rhombohedral TlInNP [#160], external pressure of 6 GPa
functional: DFT (LDA)
Fermi-level density of states: 0.183 states/eV per atom

orthorhombic ordered TaSi₀.₅Ge₀.₅ [#47]
functional: DFT-PBE
Fermi-level density of states: 0.443 states/eV per atom
avg. Fermi velocity vF: 7.292 10⁵ m/s

hexagonal TiMoSe₂S₂ [#187], with the lattice vectors of WMoSe₂S₂
functional: DFT-r2SCAN
Fermi-level density of states: 0.186 states/eV per atom

MgCu2-type ZrZn₂
functional: r²SCAN+SOC
Fermi-level density of states: 1.530 states/eV per atom

tetragonal Cs₂AuSbCl₆ [#123], external pressure of 2 GPa
functional: DFT-PBEsol
remark: doubtful
Fermi-level density of states: 0.154 states/eV per atom

tetragonal TaNiAl₂ [#119]
functional: DFT-PBE
Fermi-level density of states: 0.741 states/eV per atom
avg. Fermi velocity vF: 3.359 10⁵ m/s

orthorhombic ZrNbCu₂ [#51]
functional: DFT-PBEsol
Fermi-level density of states: 1.201 states/eV per atom

Ba2NbZrO6 [P4/mmm], on the lattice of Pb2NbZrO6
functional: DFT-PBEsol
Fermi-level density of states: 0.204 states/eV per atom